DFT results

Formula	Symmetry	Case	Method	Remark	Result
amorphous InGaZnO₄ (a-InGaZnO₄)	-	Zn atom (bonded to 3 O and 1 H; to 4 O without the defect; 1.67 Å from the defect) at an O vacancy holding one H (charge +1; as H on metal; the missing O was bonded to 2 Ga and 1 Zn; nearest metals Zn at 2.2 Å, Ga at 2.2 Å, Ga at 2.4 Å, Zn at 2.8 Å and Ga at 3.2 Å)	HSE06 on r2SCAN geometries	such values missed their lab check; a learned potential made the glass	⁶⁷Zn NMR quadrupolar coupling parameter C_Q 19.2 MHz
MFM capacitor at V = 0 (film: Pca21 Hf₀.₅Zr₀.₅O₂ (111), both electrodes: Ti (0001))	-	ordered alloy, 6 cation layers thick, Ti (hcp) strained to the film's in-plane lattice, single-domain state, abrupt interfaces, polarization zero at cubic fluorite	r2SCAN+rVV10	the same calculation in HSE06 missed its lab check; the electrode is strained by up to 7.9%; an electrode reconstructed	n-type Schottky barrier with polarisation pointing away from the interface 1.00 eV; E_C − E_F at the interface that the polarisation points towards 1.14 eV; hole injection barrier at the electrode from which the polarization points away 3.56 eV; hole Schottky barrier height with polarization pointing toward the interface 3.43 eV
MFM capacitor at V = 0 (film: Pca21 HfO₂ (111), both electrodes: Ru (0001))	-	6 cation planes thick, hcp Ru strained to fit the film, abrupt single-domain model, polarization counted from cubic fluorite, polarized from bottom to top, with one O vacancy in the outermost layer at the bottom interface, one per 45 Å², neutral cell, planes counted from the interface that the polarization points away from	r2SCAN+rVV10	not checked against measurements	mean QTAIM charge of the cations in cation plane 1 2.49 e; mean QTAIM charge of the cations in cation plane 2 2.66 e; mean QTAIM charge of the cations in cation plane 3 2.66 e; mean QTAIM charge of the cations in cation plane 4 2.66 e; mean QTAIM charge of the cations in cation plane 5 2.66 e; mean QTAIM charge of the cations in cation plane 6 2.51 e
Si(100)-(2×1):H with one H per dimer atom	-	reaction Si-H* + SiHCl3 → Si-Cl* + SiH2Cl2, 1.18 nm² surface unit cell	optB88-vdW//r2SCAN+rVV10	r2SCAN+rVV10 missed its lab check on barriers	ΔE‡ (from the adsorbed state) 1.48 eV; ΔE‡ relative to the separated reactants 1.06 eV
CH₃C on Ti₅Si₃(0001) with mixed Si/Ti termination	-	1.44 nm² surface supercell	optB88-vdW//rev-vdW-DF2	not checked against measurements; the program warned about an electronic state	average formation energy per adsorbate with respect to CH₄ and H₂ gases, 0.7 adsorbates/nm² 0.71 eV
gas-phase reaction CHICO → CHCO + I	-	-	ωB97M(2)//PBE0-D3(BJ)	-	ΔH_298K of reaction 233.5 kJ/mol
organosilicate glass (SiCOH) with two methyl groups to three Si (modelled as Si27C18O45H54)	-	reaction Si-CH3 + HCl → Si-Cl + CH4 of one molecule with one Si-CH3 bond, at one 1.84 Å bond picked as typical, with the attacked Si bonded to 3 O and 1 C, and the leaving C to 3 H and 1 Si at angles of 111°, 111° and 111° to the bond	PBE0-D3(BJ) on r2SCAN+rVV10 geometries	not checked against measurements; the glass is a bond-switching model	relative energy ΔE of the reactant complex (free gas + empty glass = 0) -0.21 eV
clean ZnO(10-10) surface (wurtzite, B4)	-	reaction WF6 → WF5* + F* (dissociative adsorption), surface cell area 1.34 nm²	r2SCAN+rVV10	-	Bader net atomic charge on the reacting Zn atom, transition state 1.29 e; Bader net atomic charge on the reacting O atom, transition state -1.11 e; Bader net atomic charge on the reacting W atom, transition state 3.39 e; Bader net atomic charge on the reacting F atom, transition state -0.76 e
SiO₂(101) surface (α-cristobalite) bearing 4.9 OH/nm² as single silanols	-	reaction O-Zr(NEtMe)3* + NH3 → O-Zr(NH2)(NEtMe)2* + HNEtMe (co-reactant's ligand exchange; following O-H* + Zr(NEtMe)4 → O-Zr(NEtMe)3* + HNEtMe; the grafted Zr is bonded to one O and one OH of the surface), surface cell area 1.63 nm²	rev-vdW-DF2//r2SCAN+rVV10	r2SCAN+rVV10 missed its lab check on barriers; a lower path may exist	transition-state energy relative to the adsorbed state 0.59 eV; ΔE_TS with reactants at infinite separation as reference -0.16 eV; reverse barrier from an intermediate 0.30 eV; overall energy barrier including desorption (largest rise from any state to a later one) 1.28 eV
gas-phase reaction Cu4Cl4 → 4 CuCl	-	-	PBE0-D3(BJ)	not checked against measurements	ΔH_d at 298 K (dissociation) 752.3 kJ/mol; entropy change of the reaction at 298 K and 1 bar 455 J/(mol K)
gas-phase dissociative electron attachment e⁻ + MoMe(CO) → Mo(CO) + CH3⁻	-	-	CCSD(T)//ωB97X-D3(BJ)	not checked against measurements	E_th (thermochemical, 0 K) 2.60 eV
CH3CH2CH2CH adsorbed on Si-terminated TiSi(210) (axes b < c < a)	-	-	rev-vdW-DF2	-	shortest C–Si bond length between adsorbate and surface 1.89 Å; shortest C–Ti bond length between adsorbate and surface 2.20 Å; shortest H–Ti bond length between adsorbate and surface 2.00 Å; maximum C-C bond length within the adsorbate 1.53 Å; C-H bond length of the adsorbed species 1.16 Å
polar orthorhombic (Pca21) ZrO2 with Lu on 18.8% of the cation sites and compensating vacancies on 4.69% of the O sites	-	stress-free, one quasi-random Zr26Lu6O61 cell	HSE	not checked against measurements; the polar phase is strongly distorted	direction-averaged optical permittivity 4.46
gaseous Hf(NHEt)(NMe2)3	-	-	PBE0-D3(BJ)	-	dipole moment 0.46 D; HOMO energy level -5.83 eV; theoretical H-L gap 5.53 eV; ZPE 853.6 kJ/mol; standard molar entropy at 298 K 635 J/(mol K); harmonic wavenumber of the strongest infrared band 2963 cm⁻¹
dissociative ionization of gaseous H₃PO₃ into HOPHO₂ + H⁺ + 2 e⁻ by electron impact	-	parent molecule: phosphonic acid	CCSD(T)//ωB97X-D3(BJ)	not checked against measurements	E_th (thermochemical, 0 K) 18.56 eV
clean C54-TiSi₂(001) surface	-	MoCl5 adsorbed on a full inhibitor layer of trimethoxy(propyl)silane (bound by Si(nPr)(OMe)3 → SiC5H13O2* + CH3O*; 1.3 per nm²), 1.57 nm² surface unit cell	transition-state theory on rev-vdW-DF2//r2SCAN+rVV10	not checked against measurements; its electronic state is in doubt; the inhibitors move aside, over an unknown barrier; the slab has a lower form; with estimated vibrations	activation energy for molecular desorption from the Arrhenius equation at 400 °C 4.91 eV; log10 of the molecular desorption rate constant in s⁻¹ at 250 °C -27.9; log10 of the molecular desorption rate constant in s⁻¹ at 400 °C -17.4; log10 of the molecular desorption rate constant in s⁻¹ at 550 °C -10.7
MgCl₂(10-14) surface	-	reaction Mg(TMEDA)* + 2 Cl* → Mg vacancy + MgCl2(TMEDA)(g) (TMEDA = tetramethylethylenediamine) at a top Mg atom (originally bonded to 5 Cl), surface unit cell of 1.56 nm²	HSE06-D3(BJ)//r2SCAN+rVV10	not checked against measurements	desorption energy of the etching product 2.73 eV
a free-standing (110) film of 8 cation layers cut from monoclinic (P21/c) HfO2	-	with 3 × (O replaced by 2 F) on each face per 38 Å² cell	one-shot HSE06 on r2SCAN+rVV10 orbitals and geometries	not checked against measurements	surface energy γ (mean of both faces, relative to the crystal and free HF and H2O at 0 K) -0.6 J/m^2; E_rel w.r.t. bulk monoclinic P21/c, HF(g) and H₂O(g) at 0 K -190.2 meV per cation; ΔE per O → 2 F exchange vs. the bare slab (HF in, H₂O out, negative if favorable) -1.702 eV; ionization energy shift with respect to the bare film (referenced to the bulk band edge, average of both faces) 3.73 eV
β-Ga₂O₃	C2/m	W incorporated on the Ga sublattice, charge +2, spin 1/2, on the Ga site with 6 O at a mean 2.00 Å, about Cs symmetry, nucleus: O with 2 Ga at 1.89 to 2.04 Å and 1 W at 1.93 Å, 1.93 Å from the atom with the most spin, mean of 2 alike	r2SCAN on HSE06 geometries	-	net spin within the atom's Voronoi cell 0.050 electrons
the gas-phase dissociative ionization e⁻ + GaBr2 → GaBr + Br⁺ + 2 e⁻	-	-	r2SCAN-D4//ωB97X-D3(BJ)	not checked against measurements	E_th (thermochemical, 0 K) 13.61 eV
zinc blende GeSi	F-43m	Mn incorporated on the Ge sublattice, ordered structure, neutral defect with 3 unpaired electrons, defect concentration 1×10²⁰ cm⁻³, T = 300 K, RTA	r2SCAN + T-matrix and Boltzmann transport	this method missed its lab check; leaves out scattering by the defect's spin or reorientation; rough, as its electronic state depends on the k-points; the real, disordered material conducts heat much less well	ν at 50% cumulative κ_L 2.9 THz; phonon mean free path (MFP) at which cumulative κ reaches 50% of the total 84 nm
the reaction cyclo[C(CH(CH3)2)CHCHC(CH3)(O)CHCH]* → cyclo[C(CH(CH3)2)CHCC(CH3)(O)CHCH]* + H* on Ru(10-15)	-	-	RPBE//rev-vdW-DF2	not checked against measurements	reaction energy at infinite separation of the adsorbed species 0.27 eV
Li₂RhAl	F-43m	monocrystalline, zero surface specularity, mean over crystallographic orientations	r2SCAN + SOC + a Boltzmann size-effect model	not checked against measurements; its bulk resistivity comes from a calculation that missed its lab check	electrical resistivity at T = 295 K for a square cross-section interconnect line with 5 nm width 26.0 uOhm cm; electrical resistivity at T = 295 K for a square cross-section interconnect line with 10 nm width 16.7 uOhm cm; electrical resistivity at T = 295 K for a square cross-section interconnect line with 20 nm width 11.9 uOhm cm; electrical resistivity at T = 295 K for a square cross-section interconnect line with 50 nm width 9.16 uOhm cm
a-Al₂O₃ with a surface OH coverage of 7.2 per nm²	-	reaction MoCl5 → MoCl4* + Cl* at a full inhibitor layer of (dimethylamino)dimethyl(octyl)silane (bound by SiMe2(nOct)(NMe2) + H* → SiC10H23* + C2H7N; 2.7 per nm²), less one molecule per cell,, 1.11 nm² surface unit cell	HSE06-D3(BJ)//r2SCAN+rVV10	not checked against measurements; energies may be too low, as the slab itself rearranged; in the adsorbed product the ligand only bridges to the surface; one patch of a glass that a learned potential made; the slab has a lower form	E(adsorbed products) − E(separated reactants) -1.21 eV